{"formula": "Sc3P2", "sg": "P4/m, no. 83", "case": "under biaxial strain of -1.5% in the (001) plane", "xc": "DFT-PBE", "V/N [Å³ per atom]": 18.9}